Calculated properties

With TM, we obtain for Fe2CuAl3 [P4/mmm] (-0.75% uniaxial strain along [110]) a density of states within about 0.2 eV of the Fermi level of 0.763 states/eV per atom, a spin polarisation near the Fermi level of -16.21 % and a largest spin moment on one atom of 0.094 μB.
Calculations on Mo4W5 [I4/mmm, No. 139] with optB88-vdW yield a density of states within about 0.2 eV of the Fermi level of 0.531 states/eV per atom.
With DFT (LDA), we obtain for RbCsTe2 [Pmc21, No. 26] a calculated band gap of 0.90 eV.
With HSE06+D3, we obtain for CdI2-type VI2 a net magnetic moment of 1.00 μB/atom.
Calculations on LaAuGa6 [P4/mmm] with DFT-r2SCAN yield a volume of 19.7 Å³/atom.
With HISS, we obtain for InGa4As3Sb2 [R3m] a volume of 25.9 Å³/atom.
With GFN1-xTB (tight binding), we obtain for 27R-SiC ((0001)-plane biaxial strain: +0.8%) an energy relative to the unstrained cell of 2.190 meV/atom and a mean in-plane stress, positive in tension of 3.827 GPa.
With DFT-PBEsol, we obtain for Ni3PdIn4 [Im-3m] a bulk modulus of 138 GPa.